Calculated properties

[SevenNet-0 (machine-learned potential)] CaAu2AgZn2 (P-3m1), Hg atom occupying a Zn lattice site, substituted fraction x = 1/12: energy of substitution = 0.5 eV
[PBEsol] Y2HfN3 (I4/mmm), La atom occupying an Y lattice site, substituted fraction x = 1/10: energy of substitution = 1.7 eV
[r²SCAN] CaGeO3 wollastonite (P-1), Pt substituting for Ge (site 2 of 3), 1 in 6: energy of substitution = 6.2 eV
[r²SCAN] α-lead dioxide, Si atom occupying a Pb lattice site, substituted fraction x = 1/8: energy of substitution = -4.1 eV
[HSE06] MgY2AlN (P4/mmm), O substituting for N, 1 in 8: energy of substitution = -2.4 eV
[HSE06] D022 TaAl3 (I4/mmm), Ir substituting for Ta, 1 in 9: energy of substitution = 0.1 eV
[PET-OMat-S (machine-learned potential)] Y2Sc2GaN5 (R3m), Zr atom occupying a Sc lattice site (site 2 of 2), substituted fraction x = 1/6: energy of substitution = -0.3 eV
[r²SCAN] spinel GeCu2O4 (I4_1/amd), Ga atom occupying a Ge lattice site, substituted fraction x = 1/4: energy of substitution = 0.6 eV
[SCAN+rVV10] barium uranate (BaUO4) (Pbcm), Sr atom occupying a Ba lattice site, substituted fraction x = 1/4: energy of substitution = 0.1 eV
[r2SCAN+rVV10] Nb5Mo (P4/mmm), Mn atom occupying a Nb lattice site (site 1 of 3), substituted fraction x = 1/20: energy of substitution = 0.4 eV
[HSE06] Sb4O5Cl2 (P2_1/c), Br atom occupying a Cl lattice site, substituted fraction x = 1/8: energy of substitution = 0.3 eV
[BEEF-vdW] Pb7S2Se5 (C2/m), Bi atom occupying a S lattice site, substituted fraction x = 1/6 (remark: doubtful: it includes the strain energy of another functional's geometry): energy of substitution = 2.5 eV
[r²SCAN] La7Rh3 (P6_3mc), Ni atom occupying a Rh lattice site, substituted fraction x = 1/12 (remark: doubtful): energy of substitution = 1.1 eV
[PET-OMat-S (machine-learned potential)] In3AlPAs3 (Pm), Pb atom occupying an Al lattice site, substituted fraction x = 1/4: energy of substitution = 1.4 eV
[r²SCAN] Cr4GeC2P (P-6m2), S atom occupying a P lattice site, substituted fraction x = 1/4: energy of substitution = -0.4 eV
[mBEEF] KAsSe2 (Cc), I substituting for Se (site 2 of 4), 1 in 16 (remark: doubtful: it includes the strain energy of another functional's geometry): energy of substitution = 0.7 eV